Calculations on the Mg_C–Ge_C complex in diamond (C) (charge +1, spin 1/2, about Cs symmetry, nucleus: Mg with 9 C at 1.83 to 2.12 Å and 1 Ge at 2.25 Å, part of the defect, 1.86 Å from the atom with the most spin) with DD-PBE0 on HSE06 geometries yield a ²⁵Mg NQCC of -11.8 MHz and a Voronoi spin population of the atom of 0.031 electrons.
With PBEsol on HSE06 geometries, we obtain for the H_i–Na_Mg complex in rocksalt MgO (charge -1, spin 1/2, about C3v symmetry, nucleus: Mg with 6 O at 1.98 to 2.12 Å, 3.53 Å from the atom with the most spin, mean of 3 alike) (remark: this charge is never the stable one) a ²⁵Mg NQCC of -6.84 MHz and a Voronoi spin population of the atom of 0.004 electrons.
Calculations on the Mg_In–Ge_In complex in bixbyite In2O3 (No. 206) (charge +1, spin 1/2, on the In site with 6 O at a mean 2.18 Å and the In site with 6 O at a mean 2.19 Å, about C1 symmetry, nucleus: Mg with 6 O at 2.09 to 2.28 Å, part of the defect, 2.12 Å from the atom with the most spin) with PBEsol on HSE06 geometries (remark: a lower, rearranged state exists) yield a ²⁵Mg NQCC of 5.75 MHz and a Voronoi spin population of the atom of -0.005 electrons.
With r²SCAN on HSE06 geometries, we obtain for Mg on Hf's site next to interstitial H in HfZrO4 (Pc) (polar orthorhombic phase, Hf and Zr in alternate (001) planes, charge 0, spin 1/2, about C1 symmetry, nucleus: Mg with 7 O at 2.06 to 2.36 Å and 1 H at 2.14 Å, part of the defect, 2.1 Å from the atom with the most spin) (remark: this charge is never the stable one) a ²⁵Mg NQCC of 7.29 MHz and a Voronoi spin population of the atom of -0.005 electrons.
With HSE06, we obtain for the Ta_Hf–Mg_Hf complex in monoclinic HfO2 (charge -2, spin 1/2, about C1 symmetry, nucleus: Mg with 6 O at 2.04 to 2.26 Å, part of the defect, 3.15 Å from the atom with the most spin) a ²⁵Mg NQCC of 3.14 MHz, a η_EFG of 0.24 and a Voronoi spin population of the atom of 0.001 electrons.
With r²SCAN on HSE06 geometries, we obtain for the Mg_Zn–Cu_Zn complex in wurtzite ZnO (No. 186) (charge 0, spin 1/2, about C1 symmetry, nucleus: Mg with 4 O at 1.95 to 1.97 Å, part of the defect, 3.24 Å from the atom with the most spin) a ²⁵Mg NQCC of 1.20 MHz and a Voronoi spin population of the atom of -0.001 electrons.
With r²SCAN on HSE06 geometries, we obtain for the Zn_Ga–Mg_Ga complex in alpha-GaN (charge -1, spin 1/2, about C1 symmetry, nucleus: Mg with 4 N at 2.01 to 2.10 Å, part of the defect, 2.1 Å from the atom with the most spin) a ²⁵Mg NQCC of 6.69 MHz and a Voronoi spin population of the atom of 0.011 electrons.
Calculations on the Mg_Si–Al_Si complex in 4H-SiC (4H polytype, charge -1, spin 1, on the hexagonal site of Si and the quasi-cubic site of Si, about Cs symmetry, nucleus: Mg with 4 C at 2.06 to 2.15 Å, part of the defect, 2.13 Å from the atom with the most spin) with PBEsol on HSE06 geometries yield a ²⁵Mg NQCC of -10.1 MHz and a Voronoi spin population of the atom of 0.096 electrons.
Calculations on the Mg_Al–Ca_Al complex in α-Al2O3 (charge -1, spin 1/2, about C1 symmetry, nucleus: Mg with 6 O at 1.91 to 2.21 Å, part of the defect, 1.99 Å from the atom with the most spin) with r²SCAN on HSE06 geometries yield a ²⁵Mg NQCC of 7.37 MHz and a Voronoi spin population of the atom of -0.003 electrons.
With PBEsol on HSE06 geometries, we obtain for Mg on Si's site next to interstitial O in beta-Si3N4 (P63/m) (charge -1, spin 1/2, about Cs symmetry, nucleus: Mg with 4 N at 1.91 to 2.22 Å and 1 O at 2.25 Å, part of the defect, 2.25 Å from the atom with the most spin) a ²⁵Mg NQCC of 25.5 MHz and a Voronoi spin population of the atom of 0.011 electrons.